Computed values

Q: What does GGA-PBEsol give for CsCl-type SrCd (+1.12% shear strain between [001] and [110])?
A: The resistivity at 300 K is 20.3 μΩ cm.

Task: estimate the HSE06@PBE result for ZnO [F-43m] (+2.4% biaxial strain in the (001) plane, other dimensions held).
Answer: computed smallest direct gap 2.290 eV
When unstrained ZnO (zinc blende, F-43m) is measured, the band gap is 3.27 eV.